First-principles data

Formula  Space group  System  Theory  Remark  Result
monoclinic HfO2  P21/c  complex of a F substitutional on O and interstitial F, charge +1, spin 1/2, on the O site with 3 Hf at a mean 2.08 Å, about C1 symmetry, nucleus: O with 3 Hf at 2.07 to 2.16 Å and 1 O at 2.22 Å, 2.22 Å from the atom with the most spin  PBEsol on HSE06 geometries  a lower, rearranged state exists  isotropic ¹⁷O hyperfine coupling a -42.0 MHz; axial ¹⁷O hyperfine coupling b (A∥ = a + 2b) -40.4 MHz; quadrupole coupling eQVzz/h of ¹⁷O -3.75 MHz; net spin on the atom (in its Voronoi cell) 0.254 electrons
alpha-quartz SiO2  -  Fe substitutional on Si, charge 0, spin 2, about C2 symmetry, nucleus: O with 1 Si at 1.62 Å and 1 Fe at 1.76 Å, 1.76 Å from the atom with the most spin, mean of 2 alike  DFT-HSE06  -  isotropic ¹⁷O hyperfine coupling a -16.3 MHz; axial ¹⁷O hyperfine coupling b (A∥ = a + 2b) -3.85 MHz; quadrupole coupling eQVzz/h of ¹⁷O -4.68 MHz; field-gradient asymmetry η 0.39; net spin on the atom (in its Voronoi cell) 0.129 electrons; net s spin on the atom (in its PAW sphere) 0.008 electrons
θ-Al2O3  C2/m  F substitutional on O, charge 0, spin 1/2, on the O site with 3 Al at a mean 1.79 Å, about Cs symmetry, nucleus: O with 3 Al at 1.75 to 1.87 Å, 1.75 Å from the atom with the most spin, mean of 2 alike  DD-PBE0 on HSE06 geometries  this charge is never the stable one  isotropic ¹⁷O hyperfine coupling a -68.7 MHz; axial ¹⁷O hyperfine coupling b (A∥ = a + 2b) -6.40 MHz; quadrupole coupling eQVzz/h of ¹⁷O 2.68 MHz; net spin on the atom (in its Voronoi cell) 0.052 electrons
monoclinic InGaZnO4  P2/m  O self-interstitial, Ga and Zn ordered in rows, charge -1, spin 1/2, about Cs symmetry, nucleus: O with 1 Ga at 1.92 Å, 2 Zn at 1.95 to 1.96 Å and 1 O at 2.08 Å, part of the defect and with the most spin  DD-PBE0 on HSE06 geometries  this charge is never the stable one; the state is in doubt  isotropic ¹⁷O hyperfine coupling a -60.8 MHz; axial ¹⁷O hyperfine coupling b (A∥ = a + 2b) -81.6 MHz; quadrupole coupling eQVzz/h of ¹⁷O -6.95 MHz; net spin on the atom (in its Voronoi cell) 0.500 electrons